First-principles data

Au in Fm-3m, Ga on Au's site at the coherent twin boundary on (111) / r2SCAN (VASP) (remark: this method missed its lab check) / change in the fault energy per 1% of sites (estimated for a dilute random solution): -1.3 mJ/m²